Computed values

r²SCAN predicts that CsCl-type IrAl(110) with 15.8 O atoms per nm², deposited at random and annealed (mean of 2 samples, 101 Å² surface cell) (remark: not checked against measurements; a wider cell would probably scatter more) has a k∥-conserving fraction of electron reflection of 0.76 and an interband reflection probability of electrons of 0.13.

r²SCAN gives fcc Cu(110) with one adsorbed Cu atom per cell (108 Å² surface cell) (remark: not checked against measurements) a k∥-conserving fraction of electron reflection of 0.85 and an interband reflection probability of electrons of 0.00.

r²SCAN gives F/Ir(100) (fcc Ir) at 7.6 F atoms/nm² after random deposition and annealing (2 structures sampled and averaged, surface repeat unit of 118 Å²) (remark: not checked against measurements) a k∥-conserving fraction of electron reflection of 0.40 and an interband reflection probability of electrons of 0.43.

r²SCAN gives Si-terminated MnP-type NiSi(001) with one adsorbed N atom per cell (cut with its top layer 0.59 Å above the next (Ni) layer, 103 Å² surface cell) (remark: not checked against measurements; the bare face reconstructs in this cell) a k∥-conserving fraction of electron reflection of 0.48 and an interband reflection probability of electrons of 0.38.

r²SCAN predicts that ruthenium (0001) surface (hcp) with one sulfur adatom in each surface cell (slab supercell with a 101 Å² surface area per side) (remark: not checked against measurements) has a k∥-conserving fraction of electron reflection of 0.70 and an interband reflection probability of electrons of 0.27.

r²SCAN predicts that Al-terminated CsCl-type NiAl(111) with one adsorbed Cl atom per cell (128 Å² surface cell) (remark: not checked against measurements) has a k∥-conserving fraction of electron reflection of 0.90 and an interband reflection probability of electrons of 0.10.

r²SCAN gives bcc-Mo(111) + 1 F adatom/cell (slab supercell with a 155 Å² surface area per side) (remark: not checked against measurements) a k∥-conserving fraction of electron reflection of 0.83 and an interband reflection probability of electrons of 0.48.

r²SCAN predicts that bcc W(110) with one adsorbed O atom per cell (114 Å² surface cell) (remark: not checked against measurements) has a k∥-conserving fraction of electron reflection of 0.81 and an interband reflection probability of electrons of 0.14.

r²SCAN predicts that Al-terminated θ-CuAl2(100) roughened by 0.5 monolayer of its own atoms on random lattice sites (mean over 2 realizations, cleaved with the outermost layer 1.09 Å above the underlying (Al) layer, in-plane cell area 115 Å²) (remark: not checked against measurements; the bare face reconstructs in this cell) has a k∥-conserving fraction of electron reflection of 0.43 and an interband reflection probability of electrons of 0.48.

r²SCAN predicts that MnP-type PdSi(010) with one F adatom per surface cell (slab supercell with a 137 Å² surface area per side) (remark: not checked against measurements) has a k∥-conserving fraction of electron reflection of 0.75 and an interband reflection probability of electrons of 0.42.